Relaxed structures from a DFT study of these cases:
- rock-salt CaO with 4 Be for Ca in 16 formula units; one quasi-random cell, stress-free
- wurtzite CaO with 4 Be for Ca in 16 formula units; one quasi-random cell, stress-free
- wurtzite BeO; stress-free

They can include metastable forms, forms that only their symmetry keeps from distorting, and reference structures, such as a clean host or a free molecule. Many lattices were held, and may come from another functional. Learned potentials proposed many of the starting structures, and made any amorphous part.

A crystal, started in the rock salt structure (4 Be, 12 Ca and 16 O atoms), loosely relaxed in PBEsol with the lattice free:
32
Lattice="4.6118 4.7267 4.6989 4.7535 4.563 -4.6767 -4.7006 4.6519 -4.5355" pbc="T T T"
Be 0.792 8.628 -8.421
O 0.551 9.443 -7.092
O 2.386 11.431 -6.781
Be 1.936 9.948 -6.44
O 2.325 9.397 -5.044
Ca 2.309 6.952 -4.727
O 4.613 7.162 -4.691
Ca 0.022 9.26 -4.596
O -0.069 6.99 -4.501
Ca 2.335 11.587 -4.24
O 4.822 11.83 -3.969
Be 5.39 10.994 -2.707
Ca 2.414 4.556 -2.408
O 0.155 4.688 -2.381
O 2.385 6.785 -2.355
Ca 4.619 7.13 -2.434
O 4.942 9.516 -2.43
O 6.879 11.372 -2.373
Ca -0.217 2.464 -2.338
Ca 0.082 6.964 -2.324
O 0.055 9.304 -2.298
O 1.883 11.234 -2.019
Be 1.325 9.807 -1.564
O 2.382 4.62 -0.055
Ca -0.098 4.746 -0.082
Ca 2.393 6.952 -0.098
O 1.764 9.262 -0.115
Ca 4.6 9.443 -0.069
Ca 2.235 2.278 0.027
O 4.622 7.044 -0.042
O 6.851 9.228 0.045
Ca 2.483 4.559 2.496

A crystal, started in the rock salt structure (4 Be, 12 Ca and 16 O atoms), loosely relaxed in PBEsol with the lattice free:
32
Lattice="4.8478 4.7179 4.7719 4.6739 4.8689 -4.749 -4.649 4.6701 -4.9229" pbc="T T T"
O -0.062 9.131 -7.06
Be 0.593 7.79 -6.638
O 2.451 9.605 -5.39
Ca -2.209 7.091 -5.285
O 0.128 7.243 -5.126
Ca 2.454 7.007 -4.872
Ca 4.654 9.546 -4.703
O -0.324 4.856 -2.584
O -2.188 6.775 -2.566
O 2.479 7.207 -2.558
Ca -0.308 2.577 -2.543
Ca 4.903 6.683 -2.539
Ca 0.125 7.236 -2.526
O 4.486 9.01 -2.478
O 1.875 2.672 -2.444
Ca 2.351 4.784 -2.434
Ca 6.912 9.486 -2.366
O 6.758 11.803 -2.38
Be 3.006 8.637 -2.123
Be -1.701 5.341 -2.002
Be 0.776 9.956 -1.2
O 2.255 9.382 -0.93
O 0.019 6.807 -0.395
O 0.122 1.894 -0.231
O 4.548 7.163 -0.052
Ca 4.66 9.484 -0.142
O 2.29 4.71 0.037
O 6.847 9.531 -0.035
Ca 4.748 4.925 0.112
Ca 2.091 7.184 0.108
Ca 7.169 7.275 0.181
O 4.579 4.87 2.46

A crystal, started in the rock salt structure (4 Be, 12 Ca and 16 O atoms), loosely relaxed in PBEsol with the lattice free:
32
Lattice="4.7929 4.6536 4.7331 4.6209 4.7415 -4.6488 -4.7446 4.6931 -4.8209" pbc="T T T"
Be 0.372 8.832 -8.646
O 2.463 9.433 -5.296
Ca 0.118 9.271 -5.1
Ca -2.404 6.986 -4.828
O 2.088 4.797 -4.74
O -0.07 7.024 -4.682
Ca 2.348 7.108 -4.676
O 4.689 11.918 -4.166
Be 4.075 11.227 -2.759
O 4.604 4.88 -2.584
O 0.283 9.245 -2.572
Ca 2.391 4.695 -2.469
Ca -0.169 6.981 -2.524
O 2.61 11.736 -2.468
O -1.962 2.6 -2.351
O -0.14 4.639 -2.432
Ca 4.72 7.119 -2.434
O 4.702 9.813 -2.415
O 2.195 7.331 -2.225
Be -1.579 4.091 -1.965
Be 1.547 8.759 -1.775
O 1.793 9.178 -0.246
O 2.44 4.743 -0.101
O 4.787 7.012 -0.054
Ca 7.053 7.094 -0.091
Ca 4.675 9.419 -0.123
O 0.061 2.585 -0.044
Ca 0.118 4.76 -0.022
Ca 2.508 6.998 0.111
O 2.37 2.64 2.293
Ca 2.491 4.846 2.36
Ca 5.062 6.798 2.402

A crystal, started in the rock salt structure (4 Be, 12 Ca and 16 O atoms), relaxed in r2SCAN+rVV10 with the lattice free:
32
Lattice="4.771 4.5819 4.5735 4.6847 4.9562 -4.8616 -4.656 4.8413 -4.9483" pbc="T T T"
O -1.952 7.643 -7.554
O 0.265 9.24 -7.349
O 2.404 7.539 -7.238
Be 1.727 8.866 -6.808
O 2.255 9.535 -5.493
Ca -2.067 7.323 -5.195
Ca 2.423 7.193 -4.857
Ca 4.589 9.71 -4.946
O 4.688 11.986 -4.865
O 2.138 4.949 -4.844
Ca -0.079 4.975 -4.754
O 0.136 7.27 -4.713
Be 4.286 12.566 -3.468
Ca 4.996 6.859 -2.712
O 4.469 9.171 -2.641
Ca 6.909 9.7 -2.576
Ca 0.018 2.657 -2.496
Ca 2.374 4.998 -2.486
Ca 0.021 7.297 -2.455
O 2.544 7.324 -2.53
O 0.177 4.907 -2.419
Be 3.027 8.796 -2.224
Be 0.797 10.059 -1.293
O 2.279 9.508 -1.008
Ca 7.015 7.171 -0.331
O 0.264 2.029 -0.23
O 4.69 7.102 -0.203
O 2.328 4.836 -0.095
Ca 2.283 7.206 -0.066
Ca 4.704 4.747 0.073
O 2.428 2.499 2.201
O 4.685 4.837 2.375

A crystal, started in the rock salt structure (4 Be, 12 Ca and 16 O atoms), relaxed in LDA with the lattice free:
32
Lattice="4.7006 4.524 4.5174 4.6164 4.8752 -4.7844 -4.5918 4.7661 -4.869" pbc="T T T"
O -1.946 7.514 -7.429
O 0.247 9.108 -7.224
O 2.373 7.415 -7.129
Be 1.706 8.742 -6.704
O 2.227 9.395 -5.387
Ca -2.048 7.212 -5.098
Ca 4.528 9.553 -4.866
O 2.104 4.867 -4.769
Ca 2.385 7.083 -4.781
O 4.617 11.798 -4.781
Ca -0.082 4.895 -4.682
O 0.13 7.158 -4.632
Be 4.219 12.37 -3.386
Ca 4.913 6.765 -2.652
O 4.422 9.043 -2.588
Ca 0.026 2.609 -2.458
O 2.504 7.214 -2.487
Ca 6.807 9.557 -2.525
O 0.174 4.83 -2.381
Ca 2.343 4.921 -2.446
Ca 0.019 7.185 -2.408
Be 2.979 8.679 -2.185
Be 0.77 9.908 -1.236
O 2.249 9.374 -0.963
Ca 6.914 7.066 -0.312
O 0.249 2.01 -0.213
O 4.621 6.998 -0.191
O 2.293 4.766 -0.092
Ca 2.253 7.099 -0.06
Ca 4.636 4.678 0.078
O 2.392 2.47 2.174
O 4.609 4.766 2.348

A crystal, started in the rock salt structure (4 Be, 12 Ca and 16 O atoms), loosely relaxed in PBEsol with the lattice free:
32
Lattice="4.7323 4.4658 4.6044 4.6292 4.8036 -4.8393 -4.8118 4.8828 -4.9425" pbc="T T T"
Be -0.7 7.923 -7.99
O 0.05 9.163 -7.275
O 2.26 7.483 -7.163
Be 1.535 8.806 -6.767
Be 3.959 5.497 -5.503
O 2.032 9.495 -5.432
Ca -2.338 7.056 -5.153
O 2.526 5.046 -4.897
Ca 4.469 9.53 -4.939
O 4.469 11.798 -4.783
Ca 0 4.923 -4.711
Ca 2.19 7.33 -4.711
O -0.054 7.211 -4.628
O 2.618 2.742 -2.585
Ca 4.87 6.727 -2.644
O 4.445 9.02 -2.641
Ca 6.698 9.504 -2.646
Ca -0.002 2.594 -2.446
O 0.175 4.873 -2.414
Ca 2.347 4.947 -2.36
Ca -0.178 7.277 -2.393
O 2.401 7.274 -2.424
Be 3.035 8.689 -2.055
O 2.601 9.311 -0.717
Ca 6.965 6.917 -0.274
O -0.061 2.081 -0.141
O 2.236 4.767 -0.081
O 4.683 6.962 -0.127
Ca 2.161 7.226 0.018
Ca 4.567 4.622 0.117
O 2.355 2.44 2.258
O 4.39 4.754 2.466

A crystal, started in the rock salt structure (4 Be, 12 Ca and 16 O atoms), loosely relaxed in PBEsol with the lattice free:
32
Lattice="4.8288 4.446 4.6829 4.5776 4.783 -4.7695 -4.9485 4.9023 -5.0199" pbc="T T T"
Be -1.066 8.069 -8.089
Be 3.808 5.449 -5.417
O 2.172 9.544 -5.43
Ca -2.503 7.053 -5.203
O 2.308 5.044 -4.916
O 4.452 6.828 -4.935
Ca -0.157 4.873 -4.807
Ca 2.047 7.348 -4.825
O -0.188 7.195 -4.713
Ca 4.397 9.575 -4.69
O 4.34 11.85 -4.727
O 2.397 2.718 -2.631
Ca 4.77 6.698 -2.631
Ca 6.738 9.449 -2.593
Ca -0.265 7.349 -2.476
O 2.242 7.3 -2.461
O 4.393 9.002 -2.515
O -2.172 2.779 -2.408
O 4.324 4.493 -2.409
O -0.3 4.758 -2.387
Ca 2.099 4.965 -2.374
Be -1.788 4.246 -2.009
Be 2.932 8.663 -2.023
O 2.527 9.29 -0.676
Ca 6.983 6.918 -0.282
Ca 4.628 4.551 -0.208
O 2.147 4.798 -0.091
O 4.728 6.891 -0.144
Ca 2.082 7.246 0.108
O 2.376 2.422 2.196
Ca 4.931 6.803 2.163
O 4.408 4.66 2.565

A crystal, started in the rock salt structure (4 Be, 12 Ca and 16 O atoms), loosely relaxed in PBEsol with the lattice free:
32
Lattice="4.5596 4.8027 4.7076 4.7835 4.5613 -4.6899 -4.5828 4.5843 -4.4661" pbc="T T T"
Be 1.566 8.3 -7.422
O -1.888 7.126 -6.561
O 0.314 8.757 -6.525
Be -0.453 7.432 -6.032
Ca 2.448 6.987 -4.741
O 2.26 4.672 -4.603
O -0.031 6.937 -4.594
O 4.738 7.119 -4.589
Ca 2.634 11.701 -4.235
O -2.905 4.456 -4.143
Ca 0.254 9.33 -4.106
O 2.536 9.285 -3.99
Be 3.088 8.64 -2.683
O -2.307 2.495 -2.344
O 0.243 4.679 -2.258
Ca 2.45 4.771 -2.323
Ca 4.936 6.72 -2.262
Ca -0.057 6.908 -2.252
O 2.539 7.167 -2.297
Ca 0.11 2.368 -2.163
O 7.093 7.11 -2.249
O 4.537 9.014 -2.201
Ca 6.983 9.366 -2.182
Be 0.447 8.801 -0.391
O 0.114 7.253 -0.054
Ca 0.032 4.799 0.086
O 2.41 4.789 0.139
Ca 2.445 7.029 0.059
Ca 4.621 9.358 0.084
Ca 2.158 2.196 0.157
O 4.774 6.991 0.176
O 4.575 4.758 2.675

A crystal, started in the rock salt structure (4 Be, 12 Ca and 16 O atoms), relaxed in r2SCAN+rVV10 with the lattice free:
32
Lattice="4.7389 4.4317 4.6353 4.5914 4.8001 -4.8563 -4.8444 4.9057 -5.0037" pbc="T T T"
Be 0.403 8.977 -8.842
Ca -0.144 9.371 -5.477
O -0.14 7.049 -5.38
Ca -2.675 7.044 -5.321
Ca 2.197 11.874 -5.232
O 4.499 7.397 -4.99
Ca 2.259 7.122 -4.822
Ca 4.435 9.637 -4.817
O 2.091 9.553 -4.707
O -2.642 4.727 -4.259
Be 1.409 10.094 -3.421
O -0.023 9.554 -3.071
Be -1.949 5.439 -3.019
O -2.339 6.942 -2.751
O 4.501 4.726 -2.696
Ca 4.582 6.994 -2.689
Ca 2.266 4.602 -2.622
O -0.497 4.98 -2.565
O 4.797 9.511 -2.582
O 6.658 11.418 -2.559
O 2.266 6.864 -2.512
Ca 0.106 7.34 -2.489
Ca -0.376 2.574 -2.426
Be 5.21 10.964 -2.123
O 4.61 6.905 -0.29
Ca 4.513 9.181 -0.328
O 6.742 9.198 -0.276
O 2.31 4.5 -0.218
Ca 2.329 6.824 -0.185
O 0.062 7.333 -0.192
O 6.627 6.642 2.064
Ca 2.513 4.384 2.206

A crystal, started in the rock salt structure (4 Be, 12 Ca and 16 O atoms), relaxed in LDA with the lattice free:
32
Lattice="4.6704 4.3851 4.5701 4.5337 4.7287 -4.7769 -4.7688 4.8272 -4.9133" pbc="T T T"
Be 0.409 8.84 -8.7
Ca -0.134 9.241 -5.365
O -0.132 6.95 -5.273
Ca -2.624 6.945 -5.208
O 4.448 7.292 -4.905
Ca 2.234 7.019 -4.744
Ca 4.387 9.499 -4.742
O 2.075 9.414 -4.63
O -2.594 4.651 -4.19
Be 1.409 9.943 -3.338
O -0.024 9.418 -3.003
Be -1.917 5.348 -2.945
O -2.303 6.847 -2.687
Ca 2.23 4.538 -2.571
O 4.436 4.665 -2.644
Ca 4.523 6.902 -2.634
O -0.464 4.901 -2.511
O 2.24 6.767 -2.464
O 4.732 9.377 -2.533
O 6.581 11.27 -2.51
Ca -0.36 2.527 -2.388
Ca 0.103 7.226 -2.45
Be 5.134 10.828 -2.085
O 4.553 6.816 -0.275
Ca 4.45 9.064 -0.31
O 6.647 9.083 -0.258
O 2.28 4.441 -0.201
Ca 2.3 6.734 -0.172
Ca 6.946 6.881 -0.211
O 0.06 7.224 -0.185
O 6.543 6.564 2.05
Ca 2.473 4.334 2.185

A crystal, started in the rock salt structure (4 Be, 12 Ca and 16 O atoms), loosely relaxed in PBEsol with the lattice free:
32
Lattice="4.8493 4.5519 4.6125 4.6262 4.9382 -4.7756 -4.7863 4.8753 -4.9985" pbc="T T T"
Be -0.829 8.142 -8.069
Be 2.898 9.124 -6.693
O 2.323 9.604 -5.334
Ca -2.253 7.332 -5.196
Ca 0.005 9.503 -5.206
Ca -0.246 4.928 -4.81
O 1.939 4.957 -4.796
Ca 2.275 7.205 -4.845
O 4.56 12.019 -4.784
O -0.025 7.239 -4.735
Ca 4.527 9.76 -4.635
O 2.486 2.779 -2.602
Ca 4.869 6.824 -2.648
Ca -0.086 7.329 -2.495
O 2.357 7.298 -2.495
O 4.338 9.119 -2.504
Ca 7.002 9.653 -2.468
O -2.093 2.713 -2.36
O 4.399 4.6 -2.428
O -0.288 4.747 -2.358
Ca 2.143 4.995 -2.425
Be 2.867 8.749 -2.153
Be 0.678 9.987 -1.209
O 2.173 9.466 -0.916
Ca 7.005 7.146 -0.3
O 0.229 1.989 -0.218
O 4.703 7.004 -0.203
O 2.227 4.838 -0.033
Ca 2.24 7.207 0.061
Ca 5.002 6.971 2.057
O 2.434 2.489 2.201
O 4.726 4.721 2.453

A crystal, started in the rock salt structure (4 Be, 12 Ca and 16 O atoms), loosely relaxed in PBEsol with the lattice free:
32
Lattice="4.7641 4.5821 4.5667 4.6846 4.9456 -4.8506 -4.6538 4.8355 -4.9302" pbc="T T T"
O -1.948 7.64 -7.514
O 0.267 9.239 -7.31
O 2.399 7.519 -7.205
Be 1.728 8.858 -6.772
O 2.256 9.518 -5.446
Ca -2.071 7.32 -5.165
Ca 4.586 9.704 -4.917
O 2.122 4.944 -4.82
Ca 2.403 7.181 -4.825
O 4.684 11.97 -4.839
Ca -0.08 4.964 -4.728
O 0.123 7.258 -4.675
Be 4.287 12.56 -3.435
Ca 4.994 6.857 -2.694
O 4.476 9.151 -2.623
Ca 6.908 9.679 -2.552
Ca -0.003 2.651 -2.467
Ca 2.361 4.987 -2.464
O 2.541 7.303 -2.508
O 0.174 4.894 -2.396
Ca 0.007 7.286 -2.432
Be 3.027 8.779 -2.204
Be 0.796 10.044 -1.266
O 2.284 9.498 -0.986
Ca 7.003 7.175 -0.3
O 0.268 2.024 -0.213
O 4.686 7.094 -0.171
O 2.324 4.831 -0.078
Ca 2.28 7.19 -0.048
Ca 4.703 4.744 0.087
O 2.421 2.503 2.225
O 4.673 4.828 2.379
